We ran PBEsol on the (100) surface of UIrSi3 in I4mm (4.1 Å film) and found that its work function φ is 4.52 eV.
When a (010)-oriented KAuSe surface in Cmcm (4.1 Å film) is calculated with WC, the surface energy is 0.26 J/m².
We ran r²SCAN on a (001)-oriented RbSbO2 surface in C2/c (4.7 Å film) and found that its ionisation energy is 4.57 eV.
We ran HSE06 on Ga-site Al (site 1 of 2) in YSc2Ga3N6 in C2/m (1 in 9) and found that its calculated maximum bandgap in the neighbourhood of the Fermi energy is 2.540 eV and its calculated E_gap (HOMO-LUMO) is 2.540 eV.
We ran rVV10 on Te-site S (site 4 of 4) in Mo3VSe4Te4 in P3m1 (8.33% S) (remark: doubtful: the moment doesn't fit the electron count, so bands are partly filled on this k-mesh) and found that its DOS within ~0.4 eV of EF is 0.211 states/eV per atom, its spin polarisation of the electronic states near the Fermi level is -17.79 %, its total spin magnetic moment of the cell is 2.686 Bohr magnetons and its largest atomic spin magnetic moment is 0.868 Bohr magnetons.
When a neutral P vacancy defect (site 4 of 4) in Ga5Al2P4Sb3 in Cm (42-atom cell) is calculated with LDA, the calculated E_gap (HOMO-LUMO) is 0.000 eV.
We ran BEEF-vdW on MgRhPdZn in F-43m and found that its DOS within ~0.4 eV of EF is 0.315 states/eV per atom.
We ran HSE06 on neutral antisite Ga on the In sublattice (site 1 of 3) in In5GaN6 in R3 (24-atom cell) and found that its calculated maximum bandgap in the neighbourhood of the Fermi energy is 0.994 eV and its calculated E_gap (HOMO-LUMO) is 0.994 eV.
When Hf5NbRu4 in P4/mmm is calculated with PET-OMAD-S (machine-learned potential), the volume per atom is 17.1 Å3/atom.
We ran TASK on a two-dimensional (2D) nanosheet of GeAs2Te4 in R-3m (1 layer) and found that its EA is 3.91 eV.
We ran PBEsol on MnHgTe2 in R-3m and found that its DOS within ~0.4 eV of EF is 0.528 states/eV per atom, its spin polarisation of the electronic states near the Fermi level is 0.35 % and its largest atomic spin magnetic moment is 3.267 Bohr magnetons.
We ran r²SCAN on a neutral Ga vacancy (5-fold site) in CaAuZnGa2 in Imm2 (25-atom cell) and found that its DOS within ~0.4 eV of EF is 0.384 states/eV per atom.
When Si-site Pt in MgSiO3 ilmenite (1 in 8) is calculated with r2SCAN+D3(BJ)-ATM, the calculated maximum bandgap in the neighbourhood of the Fermi energy is 3.956 eV and the calculated E_gap (HOMO-LUMO) is 3.956 eV. When undoped MgSiO3 (enstatite, Pbca) is measured, the band gap is 8.8 eV (300 K, normal-incidence specular reflectance).
We ran HSE06 on a (100)-oriented La3AlO surface in Cmcm (5.7 Å film) and found that its work function φ is 2.33 eV.
We ran r²SCAN on a (001)-oriented In2HfCl2Br4 surface in C2/m (17.9 Å film) and found that its EA is 3.59 eV.
We ran HSE06 on a neutral F vacancy (next to 1 Cr) in Ag2CrGaF8 in Cmmm (24-atom cell) and found that its calculated E_gap (HOMO-LUMO) is 1.660 eV, its total spin magnetic moment of the cell is 7 Bohr magnetons and its largest atomic spin magnetic moment is 3.242 Bohr magnetons.